Simulation summary

Calculations on the aqueous species TeO(C<sub>2</sub>O<sub>4</sub>)(OH)<sub>3</sub>⁻ (distorted octahedral, singlet, ligand bound by 2 carboxyl O; ligand, in any protonation state: oxalate) with B3LYP-D4/C-PCM with no outer waters yield a shortest bond length from Te to the ligand's carboxyl O of 2.099 Å, a longest bond length from Te to the ligand's carboxyl O of 2.119 Å, a bond length from Te to oxo of 1.837 Å, a shortest bond length from Te to hydroxide of 1.960 Å and a longest bond length from Te to hydroxide of 1.984 Å.